Simulation summary

Li3VS4 in P-43m by Boltzmann equation in r2SCAN -> off-diagonal share of the lattice thermal conductivity at room temperature from r2SCAN Boltzmann transport 6.43 %, lattice thermal conductivity anisotropy ratio κ_max/κ_min at room temperature (BTE, r2SCAN) 1.00, lattice thermal conductivity along the least conductive direction at room temperature (BTE, r2SCAN) 2.59 W/m·K, r2SCAN BTE mode-averaged phonon linewidth normalized by frequency at room temperature 4.27 %, mean κ_lat at room temperature obtained by solving the phonon Boltzmann equation with r2SCAN force constants 2.59 W/m·K, isotropically averaged lattice contribution to the thermal conductivity for a crystallite size of 20 nm at room temperature (DFT, r2SCAN) 1.24 W/m·K
stannite Cu2ZnSiTe4 in I-42m by Boltzmann equation in r2SCAN -> off-diagonal share of the lattice thermal conductivity at room temperature from r2SCAN Boltzmann transport 1.00 %, lattice thermal conductivity anisotropy ratio κ_max/κ_min at room temperature (BTE, r2SCAN) 1.27, lattice thermal conductivity along the least conductive direction at room temperature (BTE, r2SCAN) 7.32 W/m·K, r2SCAN BTE mode-averaged phonon linewidth normalized by frequency at room temperature 1.00 %, r²SCAN-calculated mean κ_ph at room temperature 8.63 W/m·K
Pr2MgGeO6 in R-3 by Boltzmann equation in r2SCAN -> off-diagonal share of the lattice thermal conductivity at room temperature from r2SCAN Boltzmann transport 15.00 %, lattice thermal conductivity anisotropy ratio κ_max/κ_min at room temperature (BTE, r2SCAN) 1.42, lattice thermal conductivity along the least conductive direction at room temperature (BTE, r2SCAN) 2.30 W/m·K, r2SCAN BTE mode-averaged phonon linewidth normalized by frequency at room temperature 3.60 %, mean κ_lat at room temperature obtained by solving the phonon Boltzmann equation with r2SCAN force constants 2.62 W/m·K, isotropically averaged lattice contribution to the thermal conductivity for a crystallite size of 20 nm at room temperature (DFT, r2SCAN) 1.89 W/m·K
Cu2CdGeSeS3 in Cm by Boltzmann equation in r2SCAN -> off-diagonal share of the lattice thermal conductivity at room temperature from r2SCAN Boltzmann transport 2.53 %, ratio of the largest to the smallest principal lattice thermal conductivity at room temperature calculated with r2SCAN 1.44, lattice thermal conductivity along the least conductive direction at room temperature (r2SCAN) 3.35 W/m·K, r2SCAN average phonon linewidth-to-frequency ratio at room temperature 2.9 %, mean κ_lat at room temperature obtained by solving the phonon Boltzmann equation with r2SCAN force constants 4.21 W/m·K